Simulation summary

* DyCsSe2 (dysprosium cesium selenide) in R-3m: GGA-PBEsol mean Fermi speed 0.433 10⁵ m/s, spin polarisation of the electronic states near the Fermi level -99.77 %, highest spin magnetic moment among all atomic sites 4.798 μB
* HfN (hafnium nitride) in P63/mmc, initial structure: P63/mmc: LDA (remark: doubtful) mean Fermi speed 4.984 10⁵ m/s
* PdS (palladium sulfide) in P63/mmc, under biaxial strain of +1% in the (0001) plane: LDA (remark: doubtful) mean Fermi speed 3.725 10⁵ m/s
* SnTe (tin telluride) in P63/mmc: r²SCAN mean Fermi speed 5.686 10⁵ m/s